DFT results

Compound & System & Method & Remark & Quadrupole coupling eQVzz/h of ⁹¹Zr [MHz] & Field-gradient asymmetry η & Net spin on the atom (in its Voronoi cell) [electrons] & Net s spin on the atom (in its PAW sphere) [electrons] & Net p spin on the atom (in its PAW sphere) [electrons] & Net d spin on the atom (in its PAW sphere) [electrons] \\
\hline
m-zirconium(IV) oxide & Zr-site Si next to Zr-site Ca, charge -1, spin 1/2, about C1 symmetry, nucleus: Zr with 7 O at 2.03 to 2.24 Å, 2.22 Å from the atom with the most spin & hybrid DFT (HSE06) & this charge is never the stable one & 28.1 & 0.73 & -0.007 & -0.001 & -0.001 & -0.005 \\